{"formula": "Be₂Ge₂AsP₃", "sg": "C2, monoclinic", "case": "Mgᵢ center", "xc": "the study of a defect in DD-RSH-CAM (with r2SCAN's lattice and size correction)", "DD-RSH-CAM energy separation between the deepest defect level and the nearer of the VBM and CBM [eV]": 0.59}
{"formula": "MgSiAsP", "sg": "I2₁2₁2₁, orthorhombic", "case": "Mnᵢ center", "xc": "the study of a defect in DD-RSH-CAM (with r2SCAN's lattice and size correction)", "DD-RSH-CAM energy separation between the deepest defect level and the nearer of the VBM and CBM [eV]": 0.22}
{"formula": "Li₂ZrBr₆", "sg": "P3̄1m, trigonal", "case": "Va_Br center", "xc": "the study of a defect in DD-RSH-CAM (with r2SCAN+rVV10's lattice and size correction)", "DD-RSH-CAM energy separation between the deepest defect level and the nearer of the VBM and CBM [eV]": 1.24, "E_C − E_D of the anion vacancy (DD-RSH-CAM) [eV]": 1.24}
{"formula": "Mg₃ZnO₄", "sg": "Cm, monoclinic", "case": "Feᵢ center", "xc": "the study of a defect in DD-RSH-CAM (with r2SCAN's lattice and size correction)", "DD-RSH-CAM energy separation between the deepest defect level and the nearer of the VBM and CBM [eV]": 2.52}
{"formula": "MgHgSn₂P₄", "sg": "I4̄, tetragonal", "case": "Hᵢ center", "xc": "a hydrogen-like model (on r2SCAN+rVV10's band mass)", "remark": "a hydrogen-like estimate", "DD-RSH-CAM energy separation between the deepest defect level and the nearer of the VBM and CBM [eV]": 0.01, "DD-RSH-CAM donor ionization energy of interstitial hydrogen (level below E_C) [eV]": 0.01}
{"formula": "DySCl", "sg": "P2₁/c, monoclinic", "case": "Va_S center", "xc": "the study of a defect in DD-RSH-CAM (with r2SCAN+rVV10's lattice and size correction)", "remark": "4f levels left out", "DD-RSH-CAM energy separation between the deepest defect level and the nearer of the VBM and CBM [eV]": 1.58, "E_C − E_D of the anion vacancy (DD-RSH-CAM) [eV]": 1.11}
{"formula": "Ba₆ZrO₈", "sg": "Fm3̄m, cubic", "case": "Srᵢ center", "xc": "the study of a defect in DD-RSH-CAM (with r2SCAN's lattice and size correction)", "DD-RSH-CAM energy separation between the deepest defect level and the nearer of the VBM and CBM [eV]": 0.84}
{"formula": "K₂HfI₆", "sg": "C2/m, monoclinic", "case": "Va_I center", "xc": "the study of a defect in DD-RSH-CAM (in r2SCAN+rVV10's lattice)", "DD-RSH-CAM energy separation between the deepest defect level and the nearer of the VBM and CBM [eV]": 0.98, "E_C − E_D of the anion vacancy (DD-RSH-CAM) [eV]": 0.98}